Computed values

## Ni3PtO6 (space group R3)
r2SCAN meta-GGA results
directionally averaged hole effective mass (harmonic mean): 1.904 m0
largest local magnetic moment (spin contribution): 1.605 μB

## ZnRu2P (space group P4/mmm)
DFT (PBEsol) results
ΔEf: -0.3 eV atom⁻¹

## WNbMo4 (space group P-3m1)
HSE06 hybrid DFT results
G_Hill: 129.6 GPa
Young's modulus (Voigt–Reuss–Hill average): 336.1 GPa
elastic stiffness c11: 439.2 GPa
elastic stiffness c12: 190.8 GPa
elastic stiffness c13: 205.2 GPa
elastic stiffness c33: 400.6 GPa

## Co2Sn3Pb (space group Fmm2)
r²SCAN+SOC results
density of electronic states g(E) within roughly 0.2 eV on either side of the Fermi level: 0.504 states/eV per atom

## Bi2O2Se (space group I4/mmm), at 10 GPa
r2SCAN meta-GGA results
volume strain εV: -8.949 %

## GaAlZnSe3Te (space group P1)
r2SCAN meta-GGA results
total (electronic + ionic) dielectric constant: 9

## RuRh3 (space group P4/mmm)
PET-OMat-S (machine-learned potential) results
volume: 14 Å³ per atom

## Al2BAs3 (space group P3m1)
DFT (PBEsol) results
remark: without LO-TO splitting
highest optical phonon frequency at Γ: 628 cm⁻¹

## Ir2Zn3 (space group P-3m1)
r2SCAN meta-GGA results
frequency of the lowest Γ-point optical mode (negative values denote imaginary frequencies): 89.52 cm⁻¹

## BiLuAgLiTe4 (space group P2/m)
PET-MAD-S 1.6 (machine-learned potential) results
Debye temperature derived from elastic moduli: 169.9 K

## GaFe3N (space group Pm-3m)
DFT-LDA results
ΔEf: -0.5 eV atom⁻¹

## InGaBAlP4 (space group Pm), -3.6% uniaxial strain along [001]
DFT (PBEsol) results
remark: without LO-TO splitting
highest optical phonon frequency at Γ: 657 cm⁻¹

## Au2GeS3 (space group Cc)
vdW-DF-C09 results
volume: 21 Å³ per atom

## GaCoBa2 (space group R3m), -0.5% [11-20] uniaxial strain
r²SCAN+rVV10 results
remark: doubtful
mean Fermi velocity ⟨vF⟩: 1.960 10⁵ m/s

## Cd2NaCsSb2 (space group P-3m1)
HSE06 hybrid DFT results
incompressibility: 25 GPa

## monoclinic ZrO2 (space group P21/c)
r2SCAN meta-GGA results
frequency of the lowest Γ-point optical mode (negative values denote imaginary frequencies): 103.0 cm⁻¹
κl,avg (300 K): 10.61 W/(m K)
κl,avg (300 K, no isotope scattering): 10.72 W/(m K)
measured: thermal conductivity = 7.1 W/(m K) (monoclinic, ceramic, 298 K, undoped)